optB86b-vdW gives SnGe2O6 (space group C2) (remark: doubtful: it includes the strain energy of another functional's geometry) an energy of mixing from GeO2 and SnO2 in the R32 structure of -5.764 meV/atom.